Computed values

r²SCAN run on Cs1 F6 Na1 Si1 (space group P312, #149) finished: energy above hull = 29 meV/atom, cohesive energy = 4.66 eV/atom, density = 3.06 g/cm³
r²SCAN + spin-orbit coupling run on Ga2 K2 Se3 (space group C2/m, #12) finished: valence spin splitting = 0.00 meV, valence spin splitting coefficient α = 0.00 eV Å, conduction spin splitting = 0.00 meV, conduction spin splitting coefficient α = 0.00 eV Å
r²SCAN run on Ba3PaO6 (space group R-3) finished: nearest neighbours (Pa–O) = 2.15 Å, nearest neighbours (Ba–O) = 2.63 Å
r²SCAN+rVV10 run on In1 Sc1 Se5 Sr2 (space group Cmc2_1, #36) finished: calculated least direct gap = 1.88 eV
r²SCAN + spin-orbit coupling run on As1 P1 Rh1 (space group P2_1/c, #14) finished: valence spin splitting = 0.00 meV, valence spin splitting coefficient α = 0.00 eV Å, conduction spin splitting = 0.00 meV, conduction spin splitting coefficient α = 0.00 eV Å
r²SCAN run on Ca2MgPt2Ge3 (space group Cm) finished: nearest neighbours (Pt–Ge) = 2.57 Å, nearest neighbours (Mg–Pt) = 2.66 Å, nearest neighbours (Ca–Pt) = 2.92 Å
r²SCAN run on Zr4FeAu (space group P4/mcc) finished: mean Bader basin volume (Zr) = 18.7 Å³, mean Bader basin volume (Fe) = 20.8 Å³, mean Bader basin volume (Au) = 25.7 Å³
r²SCAN run on Nb2MoRh9 (space group P4/mmm) finished: colour CIELAB (L*) = 86, colour CIELAB (a*) = -1, colour CIELAB (b*) = -1, colour CIELAB (C*) = 2
r²SCAN run on BaAm2Si2S8 (space group Cc) finished: other spins edge below the valence band top = 0.29 eV, other spins edge above the conduction band bottom = 2.85 eV
r²SCAN run on La6Co13Sn (space group I4/mcm) finished: states at the Fermi level = 0.62 per eV per atom
r²SCAN shifted to the HSE06 gap run on Li8 O6 Pt1 (space group R-3, #148) finished: onset of direct absorption at 1 per μm = 4.16 eV, calculated onset above band gap = 0.14 eV, onset of direct absorption at 10 per μm = 4.44 eV, direct absorption at 589 nm = 0.00 per μm, efficiency of an ideal solar cell 0.5 μm thick by direct absorption = 0.0 %
r²SCAN+rVV10 run on Bi2 Mg1 Te4 (space group R-3m, #166) finished: energy above hull = 12 meV/atom, cohesive energy = 2.89 eV/atom, density = 6.86 g/cm³, formation energy with spin-orbit coupling = -0.413 eV/atom
HSE06 run on Cl12 Hg1 Mn5 (space group C2/m, #12) finished: calculated band gap = 3.72 eV
r²SCAN run on MnNbRhSe4 (space group Cm) finished: electrons per atom (filled shells, Mn 3d) = 5.4, band centre from the Fermi level (filled shells, Mn 3d) = -3.46 eV, electrons per atom (filled shells, Rh 4d) = 8.1, band centre from the Fermi level (filled shells, Rh 4d) = -2.88 eV, electrons per atom (filled shells, Nb 4d) = 4.1, band centre from the Fermi level (filled shells, Nb 4d) = -3.37 eV
r²SCAN+U shifted to the HSE06 gap run on Ca2 Co1 Np1 O6 (space group P2_1/c, #14) finished: refractive index at long wavelengths = 2.17, electronic permittivity = 4.71, refractive index at 589 nm = 2.26, birefringence at long wavelengths = 0.022, birefringence at 589 nm = 0.025, Abbe number = 15
r²SCAN run on In1 Sn1 (space group Cmmm, #65) finished: states at the Fermi level per eV per atom of its element (In 5s) = 0.14, states at the Fermi level per eV per atom of its element (In 5p) = 0.28, states at the Fermi level per eV per atom of its element (Sn 5s) = 0.081, states at the Fermi level per eV per atom of its element (Sn 5p) = 0.44
HSE06 run on Ag2BiTe3 (space group Cmcm) finished: calculated band gap = 0.00 eV
r²SCAN+rVV10 run on Br3 Fr2 K5 O2 (space group I4/mmm, #139) finished: electron mass (in the ab plane) = 0.36 m_e, electron mass (along c) = 0.40 m_e
r²SCAN+U shifted to the HSE06 gap run on B4 Mn3 O12 Sr1 (space group C2, #5) finished: refractive index at long wavelengths = 2.45, electronic permittivity = 6.00, refractive index at 589 nm = 1.59, birefringence at long wavelengths = 0.420, birefringence at 589 nm = 1.245, onset of direct absorption at 1 per μm = 1.30 eV
r²SCAN run on Al2TeO6 (space group Pnnm) finished: electrons per atom (filled shells, Al 3p) = 0.7, band centre from the valence band top (filled shells, Al 3p) = -4.18 eV, electrons per atom (filled shells, Te 5s) = 0.7, band centre from the valence band top (filled shells, Te 5s) = -9.72 eV, electrons per atom (filled shells, Te 5p) = 1.3, band centre from the valence band top (filled shells, Te 5p) = -5.72 eV
r²SCAN+rVV10 run on CsNa2AlSb2 (space group Ibam) finished: field gradient Vzz (Cs) = -11.0 ×10²¹ V/m², field gradient's asymmetry (Cs) = 0.62, quadrupole coupling size (Cs) = 0.915 MHz, highest NQR line (Cs) = 0.188 MHz, field gradient Vzz (Na) = -1.49 ×10²¹ V/m², field gradient's asymmetry (Na) = 0.43
r²SCAN run on Ag1 Hf1 (space group P4/nmm, #129) finished: permittivity at 633 nm (ε1) = 6.5, permittivity at 633 nm (ε2) = 27
r²SCAN run on In3 Nb13 (space group Amm2, #38) finished: states at the Fermi level per eV per atom of its element (Nb 4d) = 0.92, states at the Fermi level per eV per atom of its element (In 5s) = 0.062, states at the Fermi level per eV per atom of its element (In 5p) = 0.32
r²SCAN run on Al8 Mg1 Y3 (space group P3m1, #156) finished: states at the Fermi level per eV per atom of its element (Y 4d) = 0.96, states at the Fermi level per eV per atom of its element (Al 3p) = 0.33
r²SCAN+rVV10 run on Bi1 Cl6 Cs2 Tl1 (space group P2_1/c, #14) finished: mean Bader charge (Cs) = 0.88 e, mean Bader charge (Tl) = 0.75 e, mean Bader charge (Bi) = 1.74 e, mean Bader charge (Cl) = -0.71 e
r²SCAN run on AgSn (space group Cmcm) finished: mean Bader basin volume (Ag) = 20.1 Å³, mean Bader basin volume (Sn) = 24.2 Å³
r²SCAN run on Al8 Lu1 Mn4 (space group I4/mmm, #139) finished: energy of formation = -0.36 eV per atom
r²SCAN+rVV10 run on Cu1 Sc1 Sr1 Te3 (space group Cmcm, #63) finished: gap slope with pressure = -38.3 meV/GPa, calculated gap slope with log volume = 1.78 eV, calculated least direct gap slope with log volume = 1.09 eV, hydrostatic bulk modulus = 46.4 GPa
r²SCAN shifted to the HSE06 gap run on B10 Ba2 O17 (space group P-1, #2) finished: refractive index at 589 nm (at 15° from b) = 1.61, refractive index at 589 nm (at 26° from a) = 1.64, refractive index at 589 nm (at 35° from c) = 1.67
r²SCAN run on Cu1 Ir2 Zn8 (space group Immm, #71) finished: resistivity times mean free path along worst axis = 17.9 ×10⁻¹⁶ Ω m²
r²SCAN run on Na2Sb2(C2O4)F6 (space group C2/c) finished: energy of formation = -2.10 eV per atom
r²SCAN run on Mg3 N6 Ti2 V1 (space group P-1, #2) finished: elastic constant (C24) = -2.9 GPa, elastic constant (C25) = 2.1 GPa, elastic constant (C26) = -2.0 GPa, elastic constant (C34) = 8.5 GPa, elastic constant (C35) = 10.2 GPa, elastic constant (C36) = 9.0 GPa